Computed values

When the Σ75 (7-51)[11-2] symmetric tilt grain boundary in fcc Rh is calculated with PBEsol (remark: not checked against measurements), the interfacial work of separation is 4.48 J/m^2.
When the Σ21 (4-21)[11-2] symmetric tilt grain boundary in diamond-cubic Si is calculated with PBEsol (remark: not checked against measurements), the interfacial work of separation is 2.37 J/m^2.
When the (111) twin boundary in C54 TiSi2 (with a the shortest axis and c the longest) is calculated with r²SCAN (remark: not checked against measurements; the cut leaves faces that lie above the crystal's plain ones), the interfacial work of separation is 2.90 J/m^2.
We ran r²SCAN on the Σ51 (1 1 10)[1-10] symmetric tilt grain boundary in bcc Ta (remark: not checked against measurements) and found that its interfacial work of separation is 4.55 J/m^2.
When the [1-10] symmetric tilt Σ33(441) GB in body-centred cubic Mo is calculated with r²SCAN (remark: not checked against measurements), the interfacial work of separation is 4.45 J/m^2.
We ran RPBE on the Σ15 (5-12)[11-2] symmetric tilt grain boundary in fcc Cu (remark: not checked against measurements) and found that its interfacial work of separation is 1.98 J/m^2.
We ran r²SCAN on the twin boundary with (433) boundary plane in WSi2 (C11b structure) (remark: not checked against measurements) and found that its interfacial work of separation is 3.31 J/m^2.
We ran RPBE on the Σ3 asymmetric tilt GB in fcc Ir, (7 7 -11) plane of one grain facing (-5 -5 13) of the other, tilt axis [1-10] (remark: not checked against measurements) and found that its interfacial work of separation is 3.84 J/m^2.
We ran RPBE on the twin boundary with (312) boundary plane in MoSi2 (C11b structure) (remark: not checked against measurements) and found that its interfacial work of separation is 2.31 J/m^2.
We ran RPBE on the Σ9 (221)[1-10] symmetric tilt grain boundary in CsCl-type NiAl (remark: not checked against measurements; a lower structure may exist; the cut leaves faces that lie above the crystal's plain ones) and found that its interfacial work of separation is 3.27 J/m^2.
When the Σ37 (43-70)[0001] symmetric tilt grain boundary in hcp Ru is calculated with PBEsol (remark: not checked against measurements; the work of separation may be too high; may not be converged; may depend on the cell's size), the interfacial work of separation is 6.44 J/m^2.
We ran r²SCAN on [1-210](10-13) STGB of hcp Zr (remark: not checked against measurements; r2SCAN puts another bulk phase lower; the work of separation may be too high) and found that its interfacial work of separation is 3.41 J/m^2.
We ran r²SCAN on the Σ7 (21-30) twin boundary in WC-type WC (remark: not checked against measurements) and found that its interfacial work of separation is 5.05 J/m^2.
We ran PBEsol on the (201)[010] symmetric tilt grain boundary in θ-CuAl2 (remark: not checked against measurements) and found that its interfacial work of separation is 2.61 J/m^2.
We ran RPBE on the Σ5 (210)[001] symmetric tilt grain boundary in fluorite CoSi2 (remark: not checked against measurements; may include another fault beside the boundary; a lower structure may exist) and found that its interfacial work of separation is 2.59 J/m^2.
When the Σ59 (553)[1-10] symmetric tilt grain boundary in bcc W is calculated with r²SCAN (remark: not checked against measurements), the interfacial work of separation is 4.95 J/m^2.
When the Σ17 (223)[1-10] symmetric tilt grain boundary in fluorite NiSi2 is calculated with r²SCAN (remark: not checked against measurements; a lower structure may exist; may depend on the cell's size), the interfacial work of separation is 1.78 J/m^2.
We ran r²SCAN on the Σ61 (650)[001] symmetric tilt grain boundary in fcc Al (remark: not checked against measurements) and found that its interfacial work of separation is 1.85 J/m^2.
When 7 C atoms per nm² between two MnP-type NiSi(010) crystals (written bottom/top, parallel close-packed rows) is calculated with r²SCAN (remark: this method missed its lab check; an idealized interface; a lower structure may exist), the W_sep at the weakest cut is 2.44 J/m^2.
We ran r²SCAN on the (0001) twin boundary in WC-type MoP (remark: not checked against measurements) and found that its interfacial work of separation is 5.77 J/m^2.
When the Σ43 (335)[1-10] symmetric tilt grain boundary in rock-salt ZrN is calculated with PBEsol (remark: not checked against measurements), the interfacial work of separation is 3.37 J/m^2.